Computed values

Calculations on AgScY2O [P4/mmm, #123] with r2SCAN yield an electrons per atom (filled shells, Y 4d) of 2.1, a band centre from the Fermi level (filled shells, Y 4d) of -1.84 eV, an electrons per atom (filled shells, Sc 3d) of 1.7, a band centre from the Fermi level (filled shells, Sc 3d) of -1.78 eV, an electrons per atom (filled shells, Ag 4d) of 9.7 and a band centre from the Fermi level (filled shells, Ag 4d) of -4.87 eV.

With r2SCAN, we obtain for Hf4MoPd [P4/mmm] an electrons per atom (filled shells, Hf 5d) of 3.0, a band centre from the Fermi level (filled shells, Hf 5d) of -1.65 eV, an electrons per atom (filled shells, Mo 4d) of 5.4, a band centre from the Fermi level (filled shells, Mo 4d) of -1.64 eV, an electrons per atom (filled shells, Pd 4d) of 9.2 and a band centre from the Fermi level (filled shells, Pd 4d) of -4.00 eV.

With r2SCAN, we obtain for Bi3Ni4Y4Sb5 [P-4m2, #115] an electrons per atom (filled shells, Y 4d) of 2.2, a band centre from the Fermi level (filled shells, Y 4d) of -2.64 eV, an electrons per atom (filled shells, Ni 3d) of 9.0, a band centre from the Fermi level (filled shells, Ni 3d) of -1.79 eV, an electrons per atom (filled shells, Bi 6s) of 1.8 and a band centre from the Fermi level (filled shells, Bi 6s) of -11.07 eV.

With r2SCAN+rVV10, we obtain for NdKGeS4 [P21, #4] an electrons per atom (filled shells, K 3p) of 6.0, a band centre from the valence band top (filled shells, K 3p) of -12.78 eV, an electrons per atom (filled shells, Nd 5d) of 1.7, an electrons per atom (filled shells, Ge 4s) of 1.1, a band centre from the valence band top (filled shells, Ge 4s) of -9.76 eV and an electrons per atom (filled shells, Ge 4p) of 2.2.

Calculations on C4H12N10O8 [P-1, #2] with r2SCAN+rVV10 yield an electrons per atom (filled shells, N 2p) of 3.1 and a band centre from the valence band top (filled shells, N 2p) of -6.23 eV.

With r2SCAN, we obtain for Sc4GaGeO [Cmcm] an electrons per atom (filled shells, Sc 3d) of 1.7, a band centre from the Fermi level (filled shells, Sc 3d) of -2.30 eV, an electrons per atom (filled shells, Ga 4s) of 1.3, a band centre from the Fermi level (filled shells, Ga 4s) of -6.49 eV, an electrons per atom (filled shells, Ga 4p) of 2.9 and a band centre from the Fermi level (filled shells, Ga 4p) of -1.76 eV.

With r2SCAN+rVV10, we obtain for C11H12FIN4O3 [P1, #1] an electrons per atom (filled shells, N 2p) of 3.5, a band centre from the valence band top (filled shells, N 2p) of -4.99 eV, an electrons per atom (filled shells, I 5p) of 4.9, a band centre from the valence band top (filled shells, I 5p) of -2.26 eV, an electrons per atom (filled shells, F 2p) of 5.3 and a band centre from the valence band top (filled shells, F 2p) of -6.52 eV.

With r2SCAN, we obtain for Sn4GaIn7 [C2/m, #12] an electrons per atom (filled shells, In 5s) of 1.3, a band centre from the Fermi level (filled shells, In 5s) of -4.85 eV, an electrons per atom (filled shells, In 5p) of 1.7, a band centre from the Fermi level (filled shells, In 5p) of -3.68 eV, an electrons per atom (filled shells, Ga 4s) of 1.2 and a band centre from the Fermi level (filled shells, Ga 4s) of -5.83 eV.